Simulation summary

When a Pca2_1 HfO₂ (011) slab in vacuum (8 cation layers) (polar axis [001], H₂O-covered surfaces (4 H₂O/37 Å² each)) is calculated with r²SCAN+rVV10 (remark: not checked against measurements; some molecules are loosely bound and turn easily; sensitive to the arrangement of H; the k-mesh can miss a band edge), the χ (bulk CBM, P⁺ surface) is 0.56 eV and the bulk-referenced electron affinity (negative polarization face) is 1.88 eV. We ran one-shot HSE06 on r²SCAN+rVV10 orbitals and geometries on a free-standing (-111) film of 2 cation layers cut from monoclinic (P21/c) Hf0.5Zr0.5O2 (Hf and Zr in alternate planes, in-plane lattice relaxed, with areas as cut, bare) (remark: not checked against measurements; the k-mesh can miss a band edge) and found that its EA (bulk band edge, higher-vacuum-level surface) is 2.52 eV and its χ (bulk CBM, lower-E_vac side) is 2.40 eV.